Simulation summary

gaseous TiCpF, name: (cyclopentadienyl)fluorotitanium; ωB97M-V//ωB97X-D3(BJ); Ti 3d character of the orbital vacated on vertical ionization 64 %; Ti 4s character of the orbital vacated on vertical ionization 29 %; RMS radius of the vertically ionized orbital 1.4 Å
gaseous TiCl2(NH3), name: amminedichlorotitanium; ωB97M-V//ωB97X-D3(BJ); Ti 3d character of the orbital vacated on vertical ionization 74 %; Ti 4s character of the orbital vacated on vertical ionization 19 %; fraction of the vertically ionized orbital outside the occupied free-atom shells 4 %; RMS radius of the vertically ionized orbital 1.4 Å
gaseous TiH2F, name: fluorodihydridotitanium; ωB97M-V//ωB97X-D3(BJ) (remark: an electronic state is unsure); Ti 3d character of the orbital vacated on vertical ionization 69 %; Ti 4s character of the orbital vacated on vertical ionization 18 %; H 1s character of the orbital vacated on vertical ionization 7 %; fraction of the vertically ionized orbital outside the occupied free-atom shells 5 %; RMS radius of the vertically ionized orbital 1.2 Å
gaseous TiCl(NMe2)2, name: chlorobis(dimethylamido)titanium; ωB97M-V//ωB97X-D3(BJ); Ti 3d character of the orbital vacated on vertical ionization 80 %; Ti 4s character of the orbital vacated on vertical ionization 13 %; fraction of the vertically ionized orbital outside the occupied free-atom shells 5 %; RMS radius of the vertically ionized orbital 1.2 Å
gaseous Ti(NEtMe)3, name: tris(ethylmethylamido)titanium; ωB97M-V//ωB97X-D3(BJ); Ti 3d character of the orbital vacated on vertical ionization 77 %; Ti 4s character of the orbital vacated on vertical ionization 15 %; RMS radius of the vertically ionized orbital 1.3 Å
gaseous Ti(OtBu)3, name: tris(tert-butoxo)titanium; ωB97M-V//ωB97X-D3(BJ); Ti 3d character of the orbital vacated on vertical ionization 76 %; Ti 4s character of the orbital vacated on vertical ionization 17 %; fraction of the vertically ionized orbital outside the occupied free-atom shells 5 %; RMS radius of the vertically ionized orbital 1.2 Å